Calculated properties

At the r²SCAN with semicore states level, an O atom (bonded to 2 In and 2 Ga at 1.86 to 2.39 Å) in amorphous InGaZnO4 of low density (5.53 g/cm³) (defect-free, quenched sample 6) (remark: such values missed their lab check; a learned potential made the glass) shows a ¹⁷O QCC (C_Q) of -3.31 MHz.
At the HSE06 level, a nitrogen–vacancy defect pair (N_{C}–V_{Si}) in 4H-silicon carbide (space group P6_3mc, #186) (4H polytype, charge -2, spin 1/2, on the hexagonal site of C and the quasi-cubic site of Si, about C1 symmetry, nucleus: Si with 4 C at 1.83 to 1.90 Å, 1.83 Å from the atom with the most spin, the lower in isotropic coupling's size of 2 such) (remark: the isotropic part lacks core polarization) shows a ²⁹Si a_iso of 32.0 MHz and a ²⁹Si dipolar hyperfine coupling T (A∥ = a_iso + 2T) of 0.90 MHz.
At the r²SCAN molecular dynamics level, the recoil ejection of F from the surface of fluorine-modified silicon (100) (starting surface: clean, p(2×2) asymmetric dimers, amount added: 10.2 atoms/nm²) (kick along the outward normal to the F atom, which has 1 F-Si bond to the surface and is outermost, 1.18 nm² cell at 0 K, one trajectory after a recoil of 6.874 eV) shows a F height change z(6.77 fs) − z(0) of 0.53 Å, a F height change z(15.04 fs) − z(0) of 1.06 Å, a F height change z(25.81 fs) − z(0) of 1.59 Å, a F height change z(37.34 fs) − z(0) of 2.02 Å and a F height change z(54.46 fs) − z(0) of 2.54 Å.
At the RPBE//r²SCAN+rVV10 level, the reaction H(surface) + 1/2 I2(g) → I(surface) + 1/2 H2(g) on Si0.5Ge0.5(100)-(2×1), initially with one H on each dimer atom, in which 3.3 H per nm² have been swapped for I (1.23 nm² cell) (remark: r2SCAN+rVV10 missed its lab check on metals; one random arrangement of the alloy) shows an average ΔE of reaction over the coverage range from zero to the present coverage of -0.76 eV.
According to rev-vdW-DF2//r²SCAN+rVV10, the reaction N2H4(g) → N2H3* + H* (dissociative adsorption; N2H3 goes to the Ga atom and H to the N atom) at two bonded surface atoms (bare Ga and bare N) on clean GaN(10-10) (1.32 nm² cell) (remark: r2SCAN+rVV10 missed its lab check on barriers) has an E_a from the adsorbed state of 0.66 eV, an apparent activation energy (TS relative to the separated reactants) of -1.35 eV and a reverse activation energy of 1.53 eV.
According to r²SCAN, orthorhombic Mg5Ga2 (pentamagnesium digallide) (space group Ibam, #72) (r2SCAN structure, axes c < a < b) has a ballistic conductance per unit area across the (001) plane of 0.475 ×10¹⁵ S/m², a ballistic conductance per unit area across the (100) plane of 0.449 ×10¹⁵ S/m², a ballistic conductance per unit area across the (010) plane of 0.486 ×10¹⁵ S/m², a ballistic conductance per unit area across the (110) plane of 0.475 ×10¹⁵ S/m², a ballistic conductance per unit area across the (101) plane of 0.478 ×10¹⁵ S/m² and a ballistic conductance per unit area across the (011) plane of 0.476 ×10¹⁵ S/m².
At the HISS level, oxygen vacancy with incorporated hydrogen near the interface of amorphous SiO2 on amorphous InGaZnO4, model 2 (0.5 Å into the amorphous SiO2 from interface 2) (remark: one site in one model; includes a wider rearrangement of the stack; not checked against measurements) shows a H binding energy with E_F at the conduction band edge of a-InGaZnO4 (free-atom reference, positive = bound) of 3.48 eV.
At the r²SCAN on r²SCAN+rVV10 geometries level, intact adsorbed W(CO)6 on Ru(0001) (clean surface) (coverage 0.99 per nm²) (remark: at best metastable, as a reacted form is lower) shows a Φ_(surface+adsorbate) of 5.31 eV.
According to rev-vdW-DF2, dissociation of adsorbed CF2CCHC(CF2)OH into CF2CCHC(CF2)O* and H* on Al-terminated θ-CuAl2(001) (remark: not checked against measurements) has an energy change of the surface reaction, each species adsorbed on its own of -0.78 eV.
At the r²SCAN level, an O atom (of a hydroxyl; neighbours Zn at 1.99 Å (which has 5 O), Zn at 2.00 Å (5 O), Ga at 2.21 Å (5 O); H at 0.989 Å; 0.99 Å from the defect) at interstitial H (charge -1; as a hydroxyl; nearest metals Zn at 2.4 Å, Zn at 2.4 Å, Zn at 2.6 Å, Ga at 2.7 Å and Ga at 2.8 Å) in a-In–Ga–Zn–O with cation ratio In:Ga:Zn = 1:3:6 (remark: not checked against measurements; a learned potential made the glass; metals trap two of the electrons, and in HSE06 such forms are almost never as stable as charge +1; includes a lasting rearrangement of the glass; without the cell's charged background, about 0.2 eV higher per unit of positive charge; with the core hole its sign may differ) shows an O 1s XPS binding energy shift (initial-state approximation) referenced to the mean of all O sites in the defect-free film of 0.01 eV and an initial-state contribution to the O 1s binding energy shift, referenced to the same atom with no defect present of -0.20 eV.
According to PBE0-D3(BJ) on r²SCAN+rVV10 geometries, the reaction P-O + H2O → P-OH + H-O of one molecule with one P-O bond in amorphous Si28B6P4O75 (BPSG, 3 B : 2 P : 14 Si) (at one 1.58 Å bond picked for a low transition state, with the attacked P bonded to 4 O, and the leaving O to 1 P and 1 Si at an angle of 131° to the bond) (remark: not checked against measurements; the glass is a bond-switching model; other bonds change too) has a ΔE(free molecule + empty glass → pre-reaction complex) of -0.56 eV.
At the r²SCAN-D4//ωB97X-D3(BJ) level, the ligand-exchange pathway from SiH(CH3)3 + BH3 to SiH2(CH3)2 + BH2CH3 in the gas phase (remark: not checked against measurements) shows an enthalpy of reaction at 298 K of -13.8 kJ mol⁻¹.
At the r²SCAN + a Boltzmann size-effect model level, tetragonal SnP (tin monophosphide) (space group I4mm, #107) ((001) top surface, current in that plane and perpendicular to [100], single crystal with fully diffuse surfaces) (remark: not checked against measurements; its bulk resistivity comes from a calculation that missed its lab check) shows a square-wire resistivity at 295 K and 5 nm linewidth of 23.6 μΩ·cm, a square-wire resistivity at 295 K and 10 nm linewidth of 14.7 μΩ·cm and a square-wire resistivity at 295 K and 20 nm linewidth of 10.2 μΩ·cm.
At the r²SCAN+rVV10 level, the reaction Hf(NMe2)4 → C8H23HfN4* + H* (by C-H scission; Hf(NMe2)4 = tetrakis(dimethylamido)hafnium) at a full inhibitor layer of acetylacetone (enol) (bound by Hacac → C5H7O2* + ½ H2; 3.3 per nm²) on bare Mo(110) slab (1.54 nm² cell) shows a transition-state C–H distance (reacting atoms) of 1.83 Å, a transition-state H–Mo distance (reacting atoms) of 1.98 Å and a transition-state C–Mo distance (reacting atoms) of 3.35 Å.
According to r²SCAN, Ba3CrN3 (space group P63/m) (r2SCAN structure) (remark: the structure isn't fully relaxed) has a product of bulk resistivity and electron mean free path for current along a, with constant mean free path of 1480 ×10⁻¹⁶ Ω m², a ρ₀λ product along c (constant mean free path approximation) of 39.9 ×10⁻¹⁶ Ω m² and a resistivity times electron mean free path (same λ for all states, from the directional mean of the conductivity) of 114 ×10⁻¹⁶ Ω m².
At the r²SCAN+rVV10 level, the etch step *TiCl2 + *O + HF(g) + H2O(g) → *TiCl2-F + *O-H + H2O(g) (HF splitting its H-F bond over TiCl2 and O, with H2O as the proton's relay) on chlorinated rutile TiO2(110), with 2.6 terminal Cl and 2.6 bridging Cl per nm² (at a site where one Ti atom starts bonded to O at 1.83, O at 1.84, O at 1.96, O at 2.01, Cl at 2.47, Cl at 2.50 Å, 1.15 nm² cell) (remark: includes the strain of a crowded layer; sensitive to the slab's thickness) shows a zero-point correction to the joint adsorption energy of both molecules before they react of 0.16 eV.